Relaxed structures from a DFT study of these cases:
- interstitial O in AuAl (P21/m)
- interstitial O next to a vacancy of Al in AuAl (P21/m)
- off-center O on Au's site in AuAl (P21/m)
- O at a vacancy of Au near Au on Al's site in AuAl (P21/m)

They can include metastable forms and reference structures, such as a clean host or a free molecule. Learned potentials proposed many of the starting structures, and made any amorphous part.

A periodic cell (Al119Au120O), relaxed in r2SCAN:
240
Lattice="-5.8495 10.2845 -12.6805 5.8495 10.2845 12.6805 12.8921 10.2845 -6.3193" pbc="T T T"
Au 5.727 17.989 -15.851
Au 1.775 16.276 -15.808
Au 8.139 19.712 -15.706
Al 3.35 18 -14.715
Al 6.373 16.29 -13.815
Al 6.339 19.712 -13.796
Au 2.43 16.287 -12.777
Au 8.772 16.289 -12.762
Au 8.763 19.712 -12.753
Au 8.772 23.135 -12.762
Au 4.833 17.991 -12.563
Au -1.502 14.527 -12.542
Au 4.858 14.587 -12.543
Al 0.931 14.56 -11.523
Al 7.269 14.559 -11.521
Al 7.238 17.995 -11.527
Al 7.238 21.429 -11.527
Al -2.395 12.827 -10.608
Al 3.915 12.852 -10.624
Al 3.909 16.292 -10.624
Al 10.253 16.28 -10.605
Al 3.901 19.712 -10.633
Al 10.243 19.712 -10.613
Al 10.253 23.144 -10.605
Al 10.251 26.597 -10.621
Au -0.821 11.083 -9.528
Au 5.505 11.133 -9.525
Au 1.544 12.843 -9.477
Au 7.888 12.822 -9.457
Au -0.828 14.575 -9.519
Au 5.505 14.569 -9.53
Au 1.54 16.286 -9.48
Au 7.872 16.288 -9.492
Au 5.489 18.005 -9.506
Au 7.866 19.712 -9.489
Au 5.489 21.418 -9.506
Au 7.872 23.136 -9.492
Al -3.171 7.712 -8.364
Al -3.171 11.142 -8.364
Al 3.147 11.135 -8.372
Al 3.129 14.574 -8.38
Al 9.459 14.571 -8.382
Al 3.117 18.007 -8.368
Al 9.454 18.002 -8.368
Al 9.454 21.421 -8.368
Al 9.459 24.853 -8.382
Al -0.209 9.427 -7.453
Al 6.119 9.427 -7.471
Al -0.217 12.842 -7.486
Al 6.058 12.864 -7.481
Al -0.217 16.284 -7.461
Al 6.12 16.268 -7.483
Al 6.132 19.712 -7.462
Al 6.12 23.156 -7.483
Au 2.199 12.853 -6.464
Au 8.438 12.954 -6.464
Au 8.527 16.285 -6.451
Au 8.527 23.139 -6.451
Au 2.197 9.427 -6.433
Au 8.509 9.427 -6.444
Au 2.184 16.303 -6.439
Au 2.205 19.712 -6.426
Au 8.543 19.712 -6.438
Au -1.719 7.706 -6.2
Au 4.593 7.725 -6.203
Au -1.719 11.149 -6.2
Au 4.593 11.13 -6.203
Au -1.727 14.558 -6.233
Au 4.57 14.591 -6.213
Au 10.929 14.566 -6.222
Au 4.615 17.985 -6.238
Au 10.932 17.99 -6.213
Au 4.615 21.439 -6.238
Au 10.932 21.434 -6.213
Au 10.929 24.858 -6.222
Au 10.757 11.247 -6.138
Au 10.757 28.177 -6.138
Al 0.696 7.704 -5.186
Al 7.018 7.688 -5.207
Al 13.191 10.984 -5.249
Al 0.696 11.151 -5.186
Al 7.018 11.167 -5.207
Al 13.352 14.548 -5.204
Al 0.683 14.561 -5.206
Al 6.969 14.602 -5.184
Al 0.661 18.017 -5.18
Al 7.026 17.998 -5.2
Al 13.342 17.988 -5.187
Al 7.026 21.426 -5.2
Al 13.342 21.436 -5.187
Al 6.969 24.821 -5.184
Al 13.352 24.875 -5.204
Al 13.191 28.439 -5.249
Al 3.651 5.989 -4.291
Al 3.683 9.427 -4.271
Al 9.994 9.427 -4.3
Al 3.651 12.866 -4.291
Al 9.965 12.89 -4.286
Al 3.673 16.269 -4.295
Al 10.023 16.27 -4.293
Al 3.745 19.712 -4.317
Al 10.005 19.712 -4.281
Al 10.023 23.154 -4.293
Al 9.965 26.534 -4.286
Au -1.071 4.268 -3.183
Au -1.062 7.718 -3.175
Au 5.259 7.69 -3.183
Au 7.621 9.427 -3.16
Au -1.062 11.137 -3.175
Au 5.259 11.165 -3.183
Au 11.577 11.151 -3.171
Au 13.972 12.817 -3.168
Au 11.607 14.544 -3.187
Au -1.071 14.587 -3.183
Au 5.246 14.556 -3.161
Au 1.291 16.271 -3.155
Au 7.655 16.259 -3.162
Au -1.042 18.001 -3.156
Au 5.29 17.977 -3.19
Au 11.589 17.998 -3.171
Au 1.36 19.712 -3.206
Au 5.29 21.447 -3.19
Au 11.589 21.426 -3.171
Au 7.655 23.164 -3.162
Au 11.607 24.88 -3.187
Au 13.972 26.607 -3.168
Au 1.3 5.987 -3.14
Au 1.31 9.427 -3.142
Au 1.3 12.868 -3.14
Au 7.624 12.863 -3.128
Au 13.954 16.279 -3.138
Au 7.634 19.712 -3.132
Au 13.952 19.712 -3.139
Au 13.954 23.145 -3.138
Al 2.941 17.912 -2.103
Al 2.941 21.512 -2.103
Al 2.868 4.255 -2
Al 2.89 7.706 -2.037
Al 2.89 11.149 -2.037
Al 9.2 11.139 -2.034
Al 2.868 14.6 -2
Al 9.245 14.558 -2.026
Al 9.223 17.985 -2.04
Al 9.223 21.439 -2.04
Al 9.245 24.866 -2.026
Al -0.483 2.477 -1.127
Al -0.447 5.987 -1.137
Al 5.857 5.988 -1.105
Al -0.445 9.427 -1.13
Al 5.877 9.427 -1.148
Al 12.223 12.85 -1.135
Al -0.447 12.868 -1.137
Al 5.857 12.866 -1.105
Al 5.933 16.242 -1.149
Al 12.206 16.265 -1.13
Al -0.483 16.378 -1.127
Al 5.866 19.712 -1.109
Al 12.215 19.712 -1.115
Al 5.933 23.182 -1.149
Al 12.206 23.159 -1.13
Au 2.435 19.712 -0.455
Au 1.972 5.988 -0.114
Au 1.959 9.427 -0.105
Au 8.282 9.427 -0.107
Au 1.972 12.867 -0.114
Au 8.28 12.853 -0.096
Au 8.325 16.261 -0.115
Au 14.625 16.275 -0.106
Au 8.306 19.712 -0.124
Au 14.619 19.712 -0.067
Au 14.625 23.149 -0.106
Au 8.325 23.163 -0.115
Au 1.905 2.43 -0.046
Au 1.905 16.425 -0.046
Au 4.359 7.734 0.121
Au 4.359 11.121 0.121
Au 10.682 11.148 0.118
Au 4.348 14.613 0.139
Au 10.708 14.552 0.138
Au 4.463 17.881 0.14
Au 10.702 17.99 0.12
Au 10.702 21.433 0.12
Au 4.463 21.542 0.14
O 0.281 19.712 0.279
Al 6.764 7.717 1.149
Al 6.764 11.138 1.149
Al 6.83 17.986 1.149
Al 13.11 17.981 1.149
Al 6.83 21.437 1.149
Al 13.11 21.443 1.149
Al 6.781 14.579 1.157
Al 13.119 14.58 1.159
Al 3.429 5.99 2.037
Al 3.429 12.865 2.037
Al 3.368 19.712 1.996
Al 9.765 19.712 2.039
Al 3.435 9.427 2.058
Al 9.758 12.848 2.056
Al 3.454 16.313 2.073
Al 9.764 16.287 2.056
Al 16.148 19.712 2.082
Al 16.101 23.111 2.059
Au 5.009 7.696 3.167
Au 7.376 9.427 3.196
Au 5.009 11.159 3.167
Au 7.389 12.853 3.201
Au 5.021 14.565 3.161
Au 11.354 14.571 3.151
Au 7.394 16.297 3.204
Au 13.738 16.317 3.224
Au 11.354 18.006 3.156
Au 5.028 18.057 3.153
Au 7.417 19.712 3.204
Au 13.736 19.712 3.186
Al 2.637 4.262 4.285
Al 2.634 7.715 4.294
Al 2.634 11.14 4.294
Al 8.966 11.133 4.312
Al 2.637 14.593 4.285
Al 8.978 14.566 4.3
Al 8.997 18.004 4.309
Al 15.354 18.033 4.322
Al 15.354 21.391 4.322
Al 5.641 9.427 5.203
Al 5.632 12.855 5.22
Al 5.633 16.298 5.195
Al 11.907 16.275 5.2
Au 8.033 12.837 6.241
Au 14.288 16.186 6.217
Au 8.049 16.286 6.217
Au 4.116 7.722 6.442
Au 4.116 11.133 6.442
Au 4.122 14.581 6.448
Au 10.42 14.548 6.467
Al 6.511 11.122 7.501
Al 6.532 14.578 7.475
Al 9.523 12.87 8.385
Au 4.807 11.138 9.524
Au 7.14 12.868 9.526
Au 11.096 14.583 9.52

A periodic cell (Al119Au120O), relaxed in r2SCAN:
240
Lattice="-5.8495 10.2845 -12.6805 5.8495 10.2845 12.6805 12.8921 10.2845 -6.3193" pbc="T T T"
Al 7.524 21.405 -17.847
Au 1.79 16.302 -15.793
Au 5.765 17.942 -15.818
Au 8.113 19.712 -15.783
Al 3.389 17.985 -14.681
Al 6.374 16.262 -13.777
Al 6.353 19.712 -13.788
Au 2.44 16.283 -12.755
Au 8.774 16.26 -12.765
Au 8.772 19.712 -12.777
Au 8.774 23.164 -12.765
Au -1.491 14.578 -12.528
Au 4.842 14.57 -12.539
Au 4.854 17.984 -12.531
Al 7.267 14.531 -11.493
Al 0.924 14.556 -11.529
Al 7.273 17.993 -11.52
Al 7.273 21.431 -11.52
Al 3.821 12.895 -10.654
Al -2.416 12.859 -10.634
Al 3.933 16.263 -10.605
Al 10.241 16.262 -10.609
Al 3.922 19.712 -10.625
Al 10.233 19.712 -10.614
Al 10.241 23.162 -10.609
Al 10.268 26.668 -10.628
Au -0.837 11.134 -9.54
Au 5.388 11.254 -9.493
Au 7.913 12.721 -9.451
Au 1.501 12.88 -9.469
Au 5.504 14.516 -9.505
Au -0.839 14.592 -9.519
Au 1.545 16.289 -9.479
Au 7.863 16.258 -9.481
Au 5.51 18.004 -9.515
Au 7.871 19.712 -9.468
Au 5.51 21.42 -9.515
Au 7.863 23.166 -9.481
Al -3.189 7.704 -8.376
Al 3.064 11.144 -8.378
Al -3.189 11.151 -8.376
Al 9.443 14.531 -8.39
Al 3.121 14.57 -8.357
Al 3.149 17.985 -8.379
Al 9.446 17.985 -8.373
Al 9.446 21.439 -8.373
Al 9.443 24.893 -8.39
Al -0.228 9.427 -7.476
Al 6.196 9.427 -7.513
Al 6.117 12.826 -7.451
Al -0.24 12.864 -7.467
Al 6.126 16.257 -7.478
Al 6.108 19.712 -7.457
Al 6.126 23.167 -7.478
Al -0.226 16.322 -7.448
Au 8.553 12.753 -6.508
Au 8.539 16.261 -6.453
Au 2.239 19.712 -6.49
Au 8.527 19.712 -6.454
Au 8.539 23.163 -6.453
Au 2.171 9.427 -6.434
Au 2.187 12.862 -6.45
Au 2.203 16.289 -6.435
Au -1.735 7.707 -6.213
Au 4.579 7.76 -6.243
Au -1.735 11.147 -6.213
Au 4.579 11.095 -6.243
Au 10.93 14.538 -6.235
Au -1.725 14.594 -6.215
Au 4.614 14.558 -6.215
Au 4.618 17.97 -6.22
Au 10.922 17.989 -6.223
Au 10.922 21.435 -6.223
Au 4.618 21.454 -6.22
Au 10.93 24.886 -6.235
Au 8.428 9.427 -6.136
Au 10.941 11.103 -6.14
Au 10.941 28.321 -6.14
Al 0.673 7.703 -5.2
Al 6.952 7.657 -5.16
Al 0.673 11.152 -5.2
Al 6.952 11.198 -5.16
Al 7.06 14.504 -5.222
Al 0.678 14.577 -5.203
Al 13.344 14.555 -5.193
Al 0.714 18.036 -5.211
Al 7.031 17.984 -5.204
Al 13.321 17.991 -5.188
Al 7.031 21.44 -5.204
Al 13.321 21.433 -5.188
Al 7.06 24.92 -5.222
Al 13.344 24.868 -5.193
Al 13.373 28.304 -5.167
Al 3.67 6.038 -4.31
Al 3.678 9.427 -4.279
Al 3.67 12.817 -4.31
Al 9.971 12.842 -4.303
Al 3.722 16.256 -4.291
Al 10.011 16.26 -4.302
Al 3.683 19.712 -4.311
Al 9.99 19.712 -4.3
Al 10.011 23.164 -4.302
Al 9.971 26.582 -4.303
Al 10.086 9.427 -4.173
Au -1.068 4.267 -3.186
Au 1.308 6.007 -3.15
Au -1.075 7.706 -3.184
Au 1.297 9.427 -3.158
Au -1.075 11.149 -3.184
Au 1.308 12.848 -3.15
Au 5.288 14.516 -3.207
Au 11.59 14.544 -3.191
Au -1.068 14.588 -3.186
Au 7.635 16.254 -3.168
Au -0.916 17.946 -3.203
Au 5.277 18.002 -3.196
Au 11.569 17.997 -3.187
Au 1.344 19.712 -3.151
Au 7.626 19.712 -3.153
Au 5.277 21.422 -3.196
Au 11.569 21.427 -3.187
Au 7.635 23.17 -3.168
Au 11.59 24.88 -3.191
Au 5.255 7.719 -3.139
Au 7.656 9.427 -3.094
Au 5.255 11.136 -3.139
Au 11.614 11.197 -3.137
Au 7.64 12.837 -3.113
Au 13.975 12.866 -3.127
Au 1.391 16.181 -3.148
Au 13.959 16.309 -3.139
Au 13.94 19.712 -3.129
Au 13.959 23.115 -3.139
Au 13.975 26.558 -3.127
Al 2.905 17.975 -2.065
Al 9.199 17.992 -2.064
Al 2.905 21.449 -2.065
Al 9.199 21.432 -2.064
Al 2.953 4.344 -2.025
Al 2.877 7.723 -2.019
Al 2.877 11.132 -2.019
Al 9.239 11.154 -2
Al 2.953 14.511 -2.025
Al 9.237 14.554 -2.035
Al 9.237 24.87 -2.035
Al -0.446 2.524 -1.154
Al -0.446 16.331 -1.154
Al 5.854 16.257 -1.162
Al 12.194 16.259 -1.151
Al -0.434 19.712 -1.164
Al 5.854 23.167 -1.162
Al 12.194 23.165 -1.151
Al -0.451 5.984 -1.144
Al 5.878 6 -1.099
Al -0.452 9.427 -1.141
Al 5.892 9.427 -1.108
Al -0.451 12.871 -1.144
Al 5.878 12.855 -1.099
Al 12.223 12.878 -1.096
Al 5.877 19.712 -1.134
Al 12.17 19.712 -1.125
Au 8.271 16.266 -0.161
Au 8.271 23.157 -0.161
Au 1.966 2.563 -0.124
Au 1.959 6.003 -0.1
Au 1.955 9.427 -0.082
Au 8.305 9.427 -0.092
Au 1.959 12.852 -0.1
Au 8.29 12.856 -0.074
Au 1.966 16.292 -0.124
Au 14.638 16.265 -0.127
Au 1.982 19.712 -0.141
Au 8.288 19.712 -0.105
Au 14.638 23.159 -0.127
Au 14.568 19.712 0
Au 4.364 7.726 0.141
Au 4.364 11.129 0.141
Au 10.704 11.155 0.149
Au 10.691 14.569 0.141
Au 4.369 17.99 0.106
Au 10.657 17.97 0.1
Au 4.369 21.434 0.106
Au 10.657 21.454 0.1
Au 4.359 14.561 0.152
Al 13.048 17.875 1.074
Al 6.779 17.974 1.128
Al 6.779 21.45 1.128
Al 13.048 21.549 1.074
Al 6.774 7.72 1.169
Al 6.774 11.134 1.169
Al 6.773 14.583 1.151
Al 13.117 14.608 1.187
Al 9.671 16.244 2.027
Al 3.434 16.28 2.047
Al 3.422 19.712 2.033
Al 3.427 6.03 2.066
Al 3.428 9.427 2.074
Al 3.427 12.825 2.066
Al 9.783 12.876 2.076
Al 9.778 19.712 2.055
Al 16.117 23.041 2.052
Au 13.281 19.712 2.75
Au 5.013 18.006 3.141
Au 5.016 7.718 3.197
Au 7.405 9.427 3.202
Au 5.016 11.137 3.197
Au 7.394 12.851 3.202
Au 5.01 14.547 3.162
Au 11.354 14.623 3.176
Au 7.35 16.26 3.211
Au 13.762 16.418 3.229
Au 11.238 17.885 3.188
Au 7.373 19.712 3.165
O 15.27 19.712 3.874
Al 2.658 4.299 4.29
Al 8.998 11.154 4.301
Al 2.658 14.556 4.29
Al 8.97 14.569 4.324
Al 8.913 17.996 4.302
Al 15.518 18.052 4.269
Al 15.518 21.372 4.269
Al 2.642 7.767 4.371
Al 2.642 11.088 4.371
Al 5.636 9.427 5.217
Al 5.623 12.817 5.232
Al 5.609 16.276 5.213
Al 11.967 16.313 5.229
Au 8.053 12.85 6.246
Au 8.037 16.278 6.231
Au 14.402 16.386 6.173
Au 4.121 7.784 6.52
Au 4.121 11.071 6.52
Au 4.124 14.546 6.466
Au 10.463 14.582 6.466
Al 6.563 11.103 7.47
Al 6.527 14.562 7.478
Al 9.572 12.884 8.389
Au 4.933 11.194 9.478
Au 7.24 12.959 9.532
Au 11.137 14.623 9.473

A periodic cell (Al119Au120O), relaxed in r2SCAN:
240
Lattice="-5.8495 10.2845 -12.6805 5.8495 10.2845 12.6805 12.8921 10.2845 -6.3193" pbc="T T T"
Au 5.741 18.026 -15.875
Au 1.791 16.326 -15.835
Au 8.126 19.73 -15.831
Al 3.395 18.027 -14.721
Al 6.356 16.315 -13.802
Al 6.374 19.7 -13.81
Au 2.434 16.274 -12.862
Au 8.762 16.305 -12.777
Au 8.775 19.693 -12.771
Au 8.77 23.147 -12.772
Au 4.863 14.57 -12.596
Au 4.835 18.018 -12.55
Au -1.49 14.576 -12.523
Al 7.271 14.501 -11.569
Al 0.926 14.609 -11.502
Al 7.245 17.997 -11.506
Al 7.255 21.417 -11.539
Al 3.759 16.426 -10.679
Al -2.412 12.841 -10.631
Al 3.964 12.889 -10.624
Al 10.23 16.265 -10.61
Al 3.917 19.716 -10.626
Al 10.243 19.706 -10.606
Al 10.236 23.141 -10.617
Al 10.303 26.63 -10.621
Au 5.594 11.182 -9.607
Au 5.308 14.828 -9.607
Au -0.809 11.135 -9.539
Au 1.571 12.823 -9.489
Au -0.838 14.563 -9.506
Au 1.482 16.334 -9.451
Au 7.877 16.251 -9.514
Au 5.49 18.002 -9.494
Au 7.869 19.745 -9.475
Au 5.492 21.429 -9.51
Au 7.869 23.115 -9.482
Au 7.544 13.32 -9.19
Al -3.19 7.725 -8.392
Al -3.17 11.13 -8.37
Al 3.23 11.148 -8.382
Al 3.069 14.609 -8.382
Al 9.422 17.98 -8.378
Al 9.469 21.431 -8.35
Al 9.446 24.873 -8.405
Al 9.517 14.632 -8.25
Al 3.11 18.027 -8.346
Al -0.211 9.425 -7.484
Al 6.064 9.46 -7.514
Al -0.202 12.841 -7.485
Al 6.142 16.295 -7.452
Al 6.12 19.71 -7.463
Al 6.129 23.158 -7.467
Al -0.246 16.306 -7.436
Al 6.013 12.719 -7.349
Au 2.181 9.394 -6.466
Au 8.529 9.472 -6.52
Au 8.518 12.782 -6.49
Au 2.207 12.858 -6.466
Au 10.927 11.15 -6.351
Au 2.197 16.273 -6.428
Au 8.537 16.327 -6.38
Au 2.222 19.74 -6.432
Au 8.532 19.694 -6.438
Au 8.538 23.177 -6.444
Au 4.615 14.57 -6.254
Au -1.722 7.713 -6.217
Au 4.608 7.73 -6.234
Au -1.716 11.142 -6.212
Au -1.721 14.552 -6.229
Au 4.609 17.99 -6.216
Au 10.924 18.002 -6.214
Au 4.615 21.441 -6.233
Au 10.914 21.426 -6.194
Au 10.932 24.886 -6.236
Au 10.931 28.236 -6.165
Au 4.544 11.051 -6.127
Au 10.933 14.57 -6.11
Al 0.677 7.711 -5.177
Al 7.028 7.749 -5.23
Al 0.705 11.129 -5.204
Al 7.017 11.084 -5.169
Al 13.315 11.136 -5.228
Al 0.683 14.547 -5.194
Al 7.037 14.538 -5.227
Al 0.694 18.013 -5.208
Al 7.014 18.027 -5.164
Al 13.305 17.955 -5.182
Al 7.027 21.437 -5.209
Al 13.325 21.459 -5.174
Al 7.035 24.885 -5.191
Al 13.317 24.868 -5.184
Al 13.373 28.267 -5.178
Al 13.369 14.564 -5.145
Al 3.662 6.009 -4.306
Al 3.617 9.388 -4.257
Al 9.979 9.451 -4.346
Al 3.658 12.846 -4.294
Al 10.003 12.794 -4.331
Al 3.722 16.267 -4.3
Al 3.743 19.698 -4.293
Al 10.005 19.722 -4.267
Al 10.012 23.145 -4.286
Al 10 26.561 -4.276
Al 10.04 16.295 -4.236
Au -1.109 4.221 -3.217
Au -1.082 7.688 -3.168
Au 5.249 7.711 -3.19
Au -1.068 11.15 -3.191
Au 5.239 11.119 -3.164
Au 11.588 11.113 -3.192
Au 7.639 12.832 -3.178
Au 5.28 14.53 -3.199
Au 11.596 14.525 -3.154
Au -1.057 14.557 -3.186
Au 7.655 16.249 -3.156
Au 1.343 16.258 -3.176
Au 5.312 17.978 -3.168
Au -1.038 18.098 -3.231
Au 1.433 19.59 -3.16
Au 13.938 19.669 -3.173
Au 5.272 21.433 -3.164
Au 11.594 21.432 -3.15
Au 11.581 24.857 -3.151
Au 1.291 5.973 -3.141
Au 1.279 9.422 -3.115
Au 7.624 9.41 -3.134
Au 1.306 12.83 -3.142
Au 13.967 12.814 -3.137
Au 13.951 16.312 -3.095
Au 11.58 18.022 -3.118
Au 7.641 19.753 -3.126
Au 7.639 23.119 -3.146
Au 13.95 23.181 -3.138
Au 13.959 26.57 -3.13
Al 9.225 11.123 -2.051
Al 2.907 14.552 -2.054
Al 2.873 21.428 -2.068
Al 9.206 24.849 -2.058
Al 2.949 4.316 -2.027
Al 2.873 7.702 -2.019
Al 2.877 11.125 -2.009
Al 9.226 14.522 -2.043
Al 2.969 17.924 -2.026
Al 9.204 18.016 -2.034
Al 9.228 21.442 -1.977
Al -0.44 2.643 -1.156
Al -0.441 16.309 -1.205
Al -0.469 5.963 -1.134
Al 5.855 5.998 -1.141
Al -0.466 9.437 -1.123
Al 5.858 9.417 -1.123
Al 5.884 12.822 -1.145
Al 12.219 12.839 -1.12
Al -0.464 12.851 -1.129
Al 5.887 16.274 -1.149
Al 12.205 16.263 -1.102
Al -0.415 19.596 -1.111
Al 5.886 19.699 -1.114
Al 12.278 19.805 -1.053
Al 12.228 23.085 -1.077
Al 5.882 23.182 -1.129
Au 8.308 16.285 -0.158
Au 14.647 23.154 -0.195
Au 1.962 2.57 -0.122
Au 1.953 5.989 -0.114
Au 1.939 9.417 -0.064
Au 8.27 9.448 -0.1
Au 8.289 12.812 -0.11
Au 1.955 12.875 -0.118
Au 1.969 16.263 -0.122
Au 14.631 16.274 -0.073
Au 1.983 19.709 -0.122
Au 8.293 19.689 -0.074
Au 8.282 23.196 -0.081
Au 14.647 19.773 -0.018
Au 4.348 7.704 0.135
Au 4.345 11.135 0.14
Au 10.699 11.128 0.111
Au 10.689 14.542 0.122
Au 4.379 14.557 0.097
Au 4.381 17.98 0.146
Au 10.723 18.03 0.103
Au 4.368 21.439 0.091
Au 10.685 21.439 0.15
Al 6.768 7.691 1.123
Al 6.793 14.564 1.107
Al 13.135 18.036 1.113
Al 6.79 21.442 1.116
Al 6.745 11.144 1.167
Al 13.104 14.575 1.177
Al 6.801 17.97 1.163
Al 13.633 21.536 1.594
Al 16.439 22.904 1.87
Al 3.423 12.853 2.038
Al 9.701 16.214 2.012
Al 3.437 16.284 2.041
Al 3.447 19.723 2.033
Al 3.401 5.997 2.067
Al 3.436 9.425 2.061
Al 9.77 12.856 2.052
Al 9.83 19.725 2.061
O 15.076 22.054 2.676
Au 5.021 14.556 3.118
Au 11.259 17.867 3.125
Au 4.995 7.707 3.154
Au 7.384 9.429 3.161
Au 5.001 11.15 3.195
Au 7.393 12.864 3.178
Au 11.35 14.576 3.178
Au 7.369 16.241 3.188
Au 13.743 16.329 3.183
Au 5.035 18.011 3.151
Au 7.432 19.757 3.185
Au 13.603 19.433 3.259
Al 15.525 20.972 4.043
Al 2.63 4.278 4.299
Al 2.577 11.104 4.255
Al 8.963 11.144 4.296
Al 2.686 14.596 4.286
Al 8.976 14.552 4.327
Al 8.948 17.975 4.271
Al 15.429 17.999 4.271
Al 2.654 7.755 4.366
Al 5.681 9.333 5.178
Al 5.655 12.917 5.197
Al 5.639 16.3 5.192
Al 11.974 16.296 5.214
Au 8.059 16.315 6.215
Au 14.386 16.298 6.212
Au 4.184 11.089 6.258
Au 8.043 12.829 6.261
Au 4.121 7.76 6.511
Au 4.13 14.618 6.462
Au 10.456 14.575 6.466
Al 6.487 11.114 7.48
Al 6.555 14.605 7.461
Al 9.573 12.866 8.388
Au 7.227 12.939 9.503
Au 11.139 14.603 9.482
Au 5.077 11.029 9.638
